Task: estimate the PBE result for fcc copper.
Answer: electronic density of states near the Fermi level (within about 0.2 eV) 0.305 states/eV per atom and mean Fermi speed 10.89 10⁵ m/s

Q: What does LDA give for the rhombohedral cadmium tin arsenide(11-20) surface (space group R-3m) (4.0 Å thick film)?
A: The IP is 5.11 eV.

Q: What does r2SCAN give for Ba_{Sr} in CsCl-type CdSr (1 out of 16)?
A: The electronic density of states near the Fermi level (within about 0.4 eV) is 0.710 states/eV per atom.

Q: What does LDA give for neutral W_{Nb} in hexagonal NbTe4W (space group P-6m2) (24-atom simulation cell) (remark: doubtful)?
A: The electronic density of states near the Fermi level (within about 0.4 eV) is 0.357 states/eV per atom.

Task: estimate the rev-vdW-DF2 result for a two-dimensional structure of monoclinic ordered Sb2S1.5Te1.5 (space group Cm) (N = 2 layers) (remark: doubtful).
Answer: E_vac − E_CBM 5.53 eV

Task: estimate the PBEsol+D3(BJ) result for Au substituting for Pb in PbMgSSe (space group R3m) (1 in 7).
Answer: theoretical widest band gap in the vicinity of the Fermi level 0.794 eV and theoretical energy gap between occupied and unoccupied states 0.000 eV

Task: estimate the PBE+D3(BJ) result for a two-dimensional structure of rhombohedral MoSTe (space group R3m) (N = 4 layers).
Answer: cleavage energy 0.85 J/m^2

Q: What does PBEsol give for the orthorhombic SnTi2Zn(110) surface (space group Pmmm) (7.1 Å thick film)?
A: The electronic density of states near the Fermi level (within about 0.2 eV) is 1.268 states/eV per atom.